First-principles data

shorted FeCAP made of (111)-oriented Pca21 Hf0.5Zr0.5O2 and Ru(0001) electrodes, 6 cation planes thick, ordered alloy, hcp Ru strained to fit the film, abrupt single-domain model, polarization counted from cubic fluorite, with Ta in place of all the outermost cations and 1/2 O added for each outermost cation at its top interface, polarized toward the top interface
functional: r2SCAN+rVV10
remark: not checked against measurements; the film became distorted at an interface
top-contact Schottky barrier for electrons minus that of the stoichiometric contact: -0.76 eV

shorted FeCAP made of (001)-oriented Pca21 Hf0.5Zr0.5O2 and Mo(110) electrodes, 8 cation planes thick, ordered alloy, bcc Mo strained to fit the film, abrupt single-domain model, polarization counted from cubic fluorite, with 1/6 O removed for each outermost cation at its top interface, polarized toward the top interface
functional: r2SCAN+rVV10
remark: not checked against measurements
top-contact Schottky barrier for electrons minus that of the stoichiometric contact: 0.10 eV

a shorted capacitor of polar (Pca21) Hf0.5Zr0.5O2 (001) between Ti-ended TiN(111) electrodes, 8 cation planes thick, ordered alloy, rock-salt TiN strained to fit the film, abrupt single-domain model, polarization counted from cubic fluorite, with 1/6 O added for each outermost cation at its top interface, polarized toward the top interface
functional: LDA on r2SCAN+rVV10 geometries
remark: not checked against measurements; sensitive to spin; the reference film became distorted at an interface
top-contact Schottky barrier for electrons minus that of the stoichiometric contact: 0.30 eV

parallel-plate capacitor of wurtzite-type Al0.67Sc0.33N(0001) with both Al(111) plates grounded, 8 cation planes thick, ordered alloy with zigzag chains of the rarer cation, fcc Al strained to fit the film, abrupt single-domain model, with 1/3 N removed for each outermost cation at its top interface, polarized away from the top interface
functional: LDA on r2SCAN+rVV10 geometries
remark: not checked against measurements; an electrode reconstructed in the reference capacitor
top-contact Schottky barrier for electrons minus that of the stoichiometric contact: -0.20 eV